## (101)-oriented alpha-cristobalite SiO2 with 4.9 Q3 Si-OH surface sites per nm², band of the antisymmetric deformation of CH3 bonded to N (8 modes per cell) at the reacting site after the step O-H* + HfCp(NMe2)3 → O-Hf(C5H5)(NMe2)2* + HNMe2, 1.6 nm² cell
rev-vdW-DF2 results
remark: such values missed their lab check in r2SCAN+rVV10; the product may have lower forms
intensity-weighted average harmonic wavenumber: 1438 cm⁻¹

## diamond cubic Si (Fd-3m), Sn on Si's site next to interstitial N, charge +1, Cs symmetry, local vibrational mode: the highest of 3
HSE06 at r2SCAN's lattice results
remark: the structure may be metastable in r2SCAN
harmonic vibrational frequency (64-site supercell, single k-point): 955 cm⁻¹